DFT results

## In4SiS4 in I-4
r²SCAN+rVV10 results
total magnetic moment per atom: 0.00 μ_B/atom

## La2AlSi2 in Immm
PBEsol results
total magnetic moment per atom: 0.00 μ_B/atom

## AuCu3-type YSn3 in Pm-3m
PBE results
total magnetic moment per atom: 0.00 μ_B/atom

## LaRh2Al in R-3m
r²SCAN results
total magnetic moment per atom: 0.00 μ_B/atom

## Rb3AuPb4H2 in Cm
r²SCAN+rVV10 results
total magnetic moment per atom: 0.00 μ_B/atom

## LiAgBi in P-6m2
PBEsol results
total magnetic moment per atom: 0.00 μ_B/atom

## AuCd in P-6m2
r²SCAN results
total magnetic moment per atom: 0.00 μ_B/atom

## AuSb6 in R-3
r²SCAN results
total magnetic moment per atom: 0.00 μ_B/atom

## Ag2ZnSiO4 in Pc
r²SCAN results
total magnetic moment per atom: 0.00 μ_B/atom

## NaPa2TaO8 in I-42m
r²SCAN+rVV10 results
total magnetic moment per atom: 0.00 μ_B/atom

## Zr3O in R-3c
r²SCAN results
total magnetic moment per atom: 0.00 μ_B/atom

## Th2BeAlSi2 in Imm2
r²SCAN results
total magnetic moment per atom: 0.00 μ_B/atom

## NaZnP in Pnma
optB86b-vdW results
total magnetic moment per atom: 0.00 μ_B/atom

## Ca2SnH2 in I4/mmm
r²SCAN results
total magnetic moment per atom: 0.00 μ_B/atom

## Ba2GeBr6 in P31m
r²SCAN+rVV10 results
total magnetic moment per atom: 0.00 μ_B/atom

## ZnCN2 in R-3m
HSE06 results
total magnetic moment per atom: 0.00 μ_B/atom

## SrInAl in Pnma
PBE results
total magnetic moment per atom: 0.00 μ_B/atom

## K2LaClF4 in P4/mmm
r²SCAN+rVV10 results
total magnetic moment per atom: 0.00 μ_B/atom

## LiBeAs in P4/nmm
HSE06 results
total magnetic moment per atom: 0.00 μ_B/atom

## K4AuIn12Bi10 in I-43m
r²SCAN+rVV10 results
total magnetic moment per atom: 0.00 μ_B/atom

## HgIn2Se4 in I-4
r²SCAN results
total magnetic moment per atom: 0.00 μ_B/atom

## K3MgIrH6 in R-3m
r²SCAN results
total magnetic moment per atom: 0.15 μ_B/atom

## Ba3Mg4Cd2As6 in P31m
r²SCAN results
total magnetic moment per atom: 0.00 μ_B/atom

## PbSnI4 in P3m1
rev-vdW-DF2 results
total magnetic moment per atom: 0.00 μ_B/atom